Simulation summary

r2SCAN gives SrPt₂SnSb (P4/nmm, #129) an EFG Vzz (Sb) of 1.55 ×10²¹ V/m², an EFG asymmetry parameter η at the Sb site of 0.00, a magnitude of CQ(Sb) of 20.4 MHz and a frequency of the uppermost Sb NQR line of 6.11 MHz. r2SCAN gives HoPS₄ (I4₁/acd, #142) a 5d-projected electron count per Ho site in the occupied bands of 1.7, a 3p-projected electron count per P site in the occupied bands of 2.8, a 3p-projected electron count per S site in the occupied bands of 4.6 and a centroid of the occupied S 3p PDOS (E_VBM = 0) of -2.34 eV. r2SCAN gives LaInO₃ (P2₁/m, #11) a B/G ratio of 2.15, a vl of 4.91 km/s, a transverse wave speed cT of 2.63 km/s, a Debye-averaged speed of sound of 2.94 km/s, a ΘD of 345 K and a minimum lattice thermal conductivity κ_min of 0.88 W/(m·K). HSE06 predicts that double perovskite LiBa₂IO₆ has a calculated lowest direct bandgap of 4.21 eV, a calculated band gap in the presence of spin-orbit coupling of 4.21 eV and a calculated direct gap Eg,dir with spin-orbit coupling included of 4.21 eV.